compound & symmetry & system & theory & remark & result \\
\hline
AlEt3 adsorbed on α-cristobalite SiO2(101) with 2.4 OSiMe3 and 2.4 OH per nm² & - & coverage 0.61 per nm², intact & r²SCAN+rVV10 & distant slab atoms move, so it may depend on the cell's size; one of several forms of this termination & Bader charge on the adsorbate (net, positive for electron loss) 0.05 e; VL shift upon adsorption 0.43 eV \\
vacancy-compensated Mg-doped HfO2 (monoclinic, P21/c) with 3.12% Mg on cation sites and 1.56% vacancies on O sites & - & in-plane lattice fixed to the polar phase's (001) plane at -1% biaxial strain, most stable orientation of this phase, one Hf31MgO63 special quasirandom structure & r²SCAN+rVV10 & not checked against measurements & tr(ε^S)/3 (static, relative) 16.5; out-of-plane static permittivity at fixed strain, long axis along the film normal and twofold axis in plane 14.3; mean optical dielectric constant 4.54; lowest principal static dielectric constant at constant strain 13.9; ε2^S (static, ε1^S ≤ ε2^S ≤ ε3^S, principal values) 17.5; greatest principal value of the static relative permittivity tensor at zero strain change 18.2 \\
aqueous conversion of [LaF5(OH)]³⁻ (octahedral, singlet) to [LaF5(OH)]³⁻ (trigonal prismatic, singlet) & - & - & ωB97M-V/SMD//B3LYP-D4 with 12 explicit outer waters and a learned potential's vibrations & not checked against measurements; unsure by about 10 kJ/mol & standard Gibbs free energy change at 25 °C 17.0 kJ/mol \\
the gas-phase dissociative ionization e⁻ + HfH2F2 → HfHF2⁺ + H + 2 e⁻ & - & - & r²SCAN-D4//ωB97X-D3(BJ) & not checked against measurements & 0 K thermochemical limit for the reaction 11.04 eV \\
gas-phase dissociation InH(NEt2) → InH + NEt2 & - & - & B2GP-PLYP-D3(BJ)//ωB97X-D3(BJ) & not checked against measurements & bond dissociation energy D_0 1.12 eV \\
O-vacancy defect in a-In-Ga-Zn-O of metal composition In:Ga:Zn = 3:1:1 (atomic) & - & structure 7, 168 atoms per cell & HSE06 + transition-state theory with r²SCAN prefactors & a learned potential made the glass; not checked against measurements; the highest saddle's energy is only estimated; corrected for the glass's own relaxation & common logarithm of the defect's effective diffusion coefficient in cm² s⁻¹, 300 °C, EF = EC, trapping at charge 0 included -9.0 \\
the aqueous equilibrium [CoF3(H2O)2]⁻ + F⁻ ⇌ [CoF4]²⁻ + 2 H2O & - & - & ωB97M-V/SMD//B3LYP-D4 with no outer waters & this method missed its lab check; the method's mean absolute error on like measurements is 8.1 log units & log₁₀ K_bind (25 °C) 10.6; standard reaction Gibbs energy at 25 °C -60.4 kJ/mol \\
the aqueous equilibrium [Si(H3SiO4)(OH)3] ⇌ [Si(H2SiO4)(OH)3]⁻ + H⁺ & - & ligand, in any protonation state: silicate & r²SCAN-D4/SMD//B3LYP-D4 with 12 explicit outer waters & the same calculation in ωB97M-V/SMD missed its lab check; the method's mean absolute error on like measurements is 2.6 log units; a structure keeps a stray imaginary mode & −log₁₀ Ka (T = 25 °C) 4.8 \\
surface reaction cyclo[C(C(C)(CH3))CHCHC(CH2)CHCH](a) → cyclo[C(C(C)(CH3))CHCHC(CH)CHCH](a) + H(a) on the Ru(10-11) facet & - & - & harmonic transition-state theory on r²SCAN+rVV10//rev-vdW-DF2 & the same calculation in rev-vdW-DF2 missed its lab check on barriers & log10 k_fwd (s⁻¹) at 200 °C 9.2; log10 k_fwd (s⁻¹) at 300 °C 9.9; log10 k_fwd (s⁻¹) at 400 °C 10.3; lg(k_rev/s⁻¹) at 300 °C, site-normalised, unit coverages 7.7 \\
gas-phase reaction La(OAc)3 → La(OAc)2 + OAc & - & - & PBE0-D3(BJ) & - & shortest La-O separation between the reactant's central atom and its leaving ligand 2.434 angstrom; d_max(La-O) to the leaving ligand in the reactant 2.437 angstrom; summed Wiberg-Mayer bond order to the departing ligand 0.83; Bader fragment charge of the leaving ligand before dissociation -0.77 e; De to unrelaxed fragments 589 kJ/mol \\
wurtzite GaN with Sc on 50% of the cation sites, with the dopants confined to every second basal plane & - & stress-free, Ga24Sc24N48 cell, lowest unconstrained path found for polarization reversal in 48 formula units & r²SCAN+rVV10 & not checked against measurements & energy barrier for polarization reversal 69.9 meV per formula unit \\
NiSi & Pnma & dissolved Ru, rich limits set by the pure elements or spontaneous vacancies, ignoring other compounds & PBEsol on r²SCAN geometries & the same calculation in r2SCAN missed its lab check & Ni-rich equilibrium activation enthalpy of diffusion via V_Ni, with its most stable site as the zero of energy 4.73 eV; activation energy for Ni-vacancy-mediated diffusion at equilibrium under Si-rich conditions, referenced to the most stable site 3.55 eV \\
amorphous InGaZnO4 (cooled at 3 K/ps) & - & Zn atom (bonded to 4 O; 3.28 Å from the defect) at an O vacancy holding two H (charge +2; as one H on metal and a hydroxyl; the missing O was bonded to 2 In and 1 Zn; nearest metals In at 2.1 Å, Zn at 2.1 Å, In at 2.2 Å, Ga at 2.9 Å and Zn at 3.4 Å) & LAK on r²SCAN geometries & such values missed their lab check; a learned potential made the glass; the sign means little, as η is near 1 & ⁶⁷Zn quadrupole coupling constant (C_Q) -21.1 MHz \\
reaction Al(C2H5)3* → Al(C2H5)2* + C2H5* on Al-terminated RuAl(100) precovered with 4.7 C2H5 per nm² & - & 1.07 nm² surface supercell & RPBE//rev-vdW-DF2 & the barrier may be too high, as the path starts above the reactants' lowest state; the layer rearranges into a higher form than its reference, and a lower one may exist & saddle-point energy with respect to the gaseous reactant 3.48 eV \\
Ti,C-codoped wurtzite AlN with 4.17% of the cation sites occupied by Ti and 4.17% of the anion sites by C & - & cell relaxed to zero stress, single Al46Ti2C2N46 SQS, lowest-energy polarization inversion path found with no imposed uniformity, 48 f.u. & LDA & not checked against measurements & energy barrier for polarization reversal 91.5 meV per formula unit \\
monoclinic hafnium oxide & - & P atom occupying an O lattice site (PO), charge +2, spin 1/2, on the O site with 3 Hf at a mean 2.08 Å, about C1 symmetry, nucleus: Hf with 6 O at 2.03 to 2.27 Å and 1 P at 2.82 Å, 2.82 Å from the atom with the most spin & DD-PBE0 on HSE06 geometries & this charge is never the stable one; the isotropic part lacks core polarization & isotropic hyperfine coupling constant of ¹⁷⁷Hf 52.9 MHz; b(¹⁷⁷Hf) in A∥ = a + 2b 8.50 MHz \\
interstitial hydrogen near the interface between GeO2 and Ge(001) & - & on the a-GeO2 side, 0.8 Å from interface 1, bonds to O: 1 at charge +1, 1 at charge -1 & HSE06 & one site in one model; a metastable level; includes a wider rearrangement of the stack; the H stays a proton, with its electrons on the stack's own atoms; this method missed its lab check & (0/-1) charge transition level above the Ge VBM 0.38 eV; trap depth below the Ge conduction band, 0/-1 transition 0.29 eV; 0/-1 trap level above the valence band edge of amorphous GeO2 3.91 eV; CTL (0/-1) depth below the a-GeO2 CBM 1.28 eV \\
H at the Σ13 symmetric tilt grain boundary of fcc Cu with boundary plane (320) and tilt axis [001] & - & solute concentration at the boundary of 1 atom/0.69 nm² & RPBE & the same calculation in r2SCAN missed its lab check & E_seg,min (from a bulk Cu interstitial site, negative if bound) -0.19 eV \\
Al vacancy on Au-terminated fluorite AuAl2(100) & - & ideal bulk truncation, energetically most favorable termination & PBEsol + transition-state theory with r²SCAN vibrations & the same calculation in r2SCAN missed its lab check on pure metals' adatoms; its lowest form is 2 × Al vacancy plus Al adatom; a lower form of the defect may exist; this ideal face wouldn't be stable in equilibrium & log10 of the defect diffusion coefficient in cm²/s at 300 °C -8.8; log10 of the surface mass-transport diffusivity δD (cm³/s) at 100 °C, stoichiometric crystal -23.2; log10 of the surface mass-transport diffusivity δD (cm³/s) at 300 °C, stoichiometric crystal -18.4; log10 of the surface mass-transport diffusivity δD (cm³/s) at 400 °C, stoichiometric crystal -17.1 \\
heavily doped Ge (Fd-3m) with Te substituting for 1.56% of the host atoms (6.8×10²⁰ cm⁻³) & - & neutral dopants in a periodic supercell, undoped r2SCAN lattice parameters, without SOC, CBM taken at L & TASK on r²SCAN geometries & not checked against measurements; the sampled k-points may miss some valleys & electron Fermi energy (EF − Ec) with the donors replaced by host atoms and their electrons compensated by jellium 0.559 eV \\
otherwise H-passivated Si(001)-2×1 surface with rebonded SB steps & - & reaction SiH3Cl(g) → SiH3* + Cl* (dissociative adsorption) at two neighbouring rebonded atoms at a step's foot (bare Si and bare Si), surface cell area 4.73 nm² & rev-vdW-DF2//r²SCAN+rVV10 & not checked against measurements & adsorption energy of the reactant before it reacts (negative values mean binding) -0.31 eV; reaction energy from separated reactants to product -2.57 eV \\
β-Si3N4(0001) with 6.0 NH2 and 6.0 NH per nm² & - & band of the N-H stretch of weakly hydrogen-bonded NH bonded to Hf and Si (one mode per cell) at the reacting site after the step N-H* + Hf(NEtMe)4 → N-Hf(NEtMe)3* + HNEtMe, 1.5 nm² cell & PBEsol & such values missed their lab check in r2SCAN+rVV10; the product may have lower forms & ω_harm 3402 cm⁻¹ \\
amorphous GeO2 & - & reaction Ge-O + HF → Ge-F + H-O of one molecule with one Ge-O bond, at one 1.75 Å bond picked as typical, with the attacked Ge bonded to 4 O, and the leaving O to 2 Ge at an angle of 132° to the bond & transition-state theory on r²SCAN+rVV10 & not checked against measurements; a learned potential made the glass; other bonds change too; may be several orders of magnitude too high; rough, as the saddle's unstable mode wasn't resolved; the attacked bond doesn't fully break; no tunnelling or back reaction & log10 of the first-order rate constant in s⁻¹ at 25 °C for a molecule adjacent to the bond -0.3; base-10 logarithm of the per-bond reaction rate in s⁻¹ under equilibrium with the gas phase (p = 1 bar, T = 25 °C) -1.0 \\
bare TiN(100) & - & C atom (bonded to H and 2 C) of intact adsorbed acetylacetone (enol), coverage 0.86 per nm² & RPBE ΔSCF on r²SCAN+rVV10 geometries & its lab check passed, but had no case like this & C 1s XPS peak position on a Fermi-referenced binding-energy scale calibrated with one measured line 284.46 eV \\